Calculated properties

* NiO6Pb2W (Fm-3m), +1% uniaxial strain along [001]: r²SCAN largest spin moment on one atom 1.701 μB, energy relative to the unstrained cell 0.548 meV/atom, uniaxial stress, positive in tension 1.527 GPa
* NbRuSi (F-43m): MACE-MPA-0 (machine-learned potential) lowest optical phonon at the zone centre (negative if imaginary) 233.8 cm⁻¹